Calculated properties

InZrPd$_{2}$ in P6$_{3}$/mmc by r²SCAN -> resistivity–mean free path product along the worst axis 14.1 ×10⁻¹⁶ Ω m²
DyMn₂Si₂ in I4/mmm by r²SCAN -> resistivity–mean free path product along the worst axis 19.7 ×10⁻¹⁶ Ω m²
MnEr$_{2}$C$_{4}$ in P$\bar{1}$ by r²SCAN -> resistivity–mean free path product along the worst axis 45.2 ×10⁻¹⁶ Ω m²
Y$_{3}$SbAs$_{2}$ in P$\bar{3}$m1 by r2SCAN+rVV10 -> resistivity–mean free path product along the worst axis 70.7 ×10⁻¹⁶ Ω m²
BiZr in P4/nmm by r2SCAN+rVV10 -> resistivity–mean free path product along the worst axis 39.0 ×10⁻¹⁶ Ω m²
In$_{3}$Au$_{7}$ in P$\bar{1}$ by r²SCAN -> resistivity–mean free path product along the worst axis 13.6 ×10⁻¹⁶ Ω m²
HfZrPd2Au2In2 in P-4m2 by r²SCAN -> resistivity–mean free path product along the worst axis 13.9 ×10⁻¹⁶ Ω m²
GaPdHf in P6$_{3}$/mmc by r²SCAN -> resistivity–mean free path product along the worst axis 21.0 ×10⁻¹⁶ Ω m²
LaPd4As3 in P4/mmm by r²SCAN -> resistivity–mean free path product along the worst axis 20.3 ×10⁻¹⁶ Ω m²
Ni$_{3}$CaGe$_{2}$ in P6/mmm by r²SCAN -> resistivity–mean free path product along the worst axis 14.1 ×10⁻¹⁶ Ω m²
Th$_{2}$YB$_{6}$C$_{3}$ in P6/mmm by r²SCAN -> resistivity–mean free path product along the worst axis 16.8 ×10⁻¹⁶ Ω m²
Ni$_{9}$Zr$_{2}$Mg in P4/mmm by r²SCAN -> resistivity–mean free path product along the worst axis 36.8 ×10⁻¹⁶ Ω m², spin polarization P of the electric current 7 %
Sr2Eu(AsO4)2 in R-3m by r²SCAN -> resistivity–mean free path product along the worst axis 955 ×10⁻¹⁶ Ω m², spin polarization P of the electric current 54 %
SnGa$_{4}$Zn$_{3}$Ba$_{2}$ in P$\bar{4}$m2 by r²SCAN -> resistivity–mean free path product along the worst axis 37.9 ×10⁻¹⁶ Ω m²
nickel monoboride in I4$_{1}$/amd by r²SCAN -> resistivity–mean free path product along the worst axis 12.0 ×10⁻¹⁶ Ω m²
AlAuHf$_{4}$N$_{2}$ in P$\bar{6}$m2 by r²SCAN -> resistivity–mean free path product along the worst axis 55.8 ×10⁻¹⁶ Ω m²
CuNi$_{3}$Y$_{3}$ in Cmcm by r²SCAN -> resistivity–mean free path product along the worst axis 44.0 ×10⁻¹⁶ Ω m²
SnPtRuMg in Pmmm by r²SCAN -> resistivity–mean free path product along the worst axis 21.4 ×10⁻¹⁶ Ω m², spin polarization P of the electric current -7 %
Pt$_{7}$TiCa$_{2}$P$_{3}$ in I$\bar{4}$m2 by r²SCAN -> resistivity–mean free path product along the worst axis 63.4 ×10⁻¹⁶ Ω m²
Ca2UPuN4 in P2/m by r²SCAN -> resistivity–mean free path product along the worst axis 143 ×10⁻¹⁶ Ω m², spin polarization P of the electric current 100 %
AlMoTi$_{6}$ in R$\bar{3}$m by r²SCAN -> resistivity–mean free path product along the worst axis 34.6 ×10⁻¹⁶ Ω m²
Sc$_{8}$CN$_{3}$S$_{3}$ in R$\bar{3}$m by r²SCAN -> resistivity–mean free path product along the worst axis 33.6 ×10⁻¹⁶ Ω m²
Co$_{4}$CeB in P6/mmm by r²SCAN -> resistivity–mean free path product along the worst axis 19.4 ×10⁻¹⁶ Ω m², spin polarization P of the electric current 57 %
Pt$_{7}$Hf in I4/mmm by r²SCAN -> resistivity–mean free path product along the worst axis 21.9 ×10⁻¹⁶ Ω m²
GaCaAs in Cmcm by r²SCAN -> resistivity–mean free path product along the worst axis 428 ×10⁻¹⁶ Ω m²
Ag$_{13}$Mg$_{3}$ in P4mm by r²SCAN -> resistivity–mean free path product along the worst axis 14.0 ×10⁻¹⁶ Ω m²
GaZn$_{6}$Ag in Amm2 by r²SCAN -> resistivity–mean free path product along the worst axis 9.31 ×10⁻¹⁶ Ω m²
Sn$_{4}$Zn$_{3}$PtSr$_{2}$ in P$\bar{4}$m2 by r²SCAN -> resistivity–mean free path product along the worst axis 38.8 ×10⁻¹⁶ Ω m²
Ga$_{3}$ZnMg$_{4}$Ba$_{2}$ in P$\bar{4}$m2 by r²SCAN -> resistivity–mean free path product along the worst axis 24.2 ×10⁻¹⁶ Ω m²
Li8SrCd4 in I4/mmm by r²SCAN -> resistivity–mean free path product along the worst axis 17.4 ×10⁻¹⁶ Ω m²
PdY$_{6}$Se$_{5}$ in C2/m by r²SCAN -> resistivity–mean free path product along the worst axis 60.5 ×10⁻¹⁶ Ω m²
CoMn$_{2}$V$_{8}$ in C2/m by r²SCAN -> resistivity–mean free path product along the worst axis 14.1 ×10⁻¹⁶ Ω m², spin polarization P of the electric current -31 %